strontium tungsten oxide (SrW₂O₆) (space group C2/m, monoclinic), at 300 K by r²SCAN+U → lattice thermal conductivity within one 100 nm grain (a) 3.8 W/(m K), lattice thermal conductivity within one 100 nm grain (b) 4.4 W/(m K), lattice thermal conductivity within one 100 nm grain (c) 2.2 W/(m K)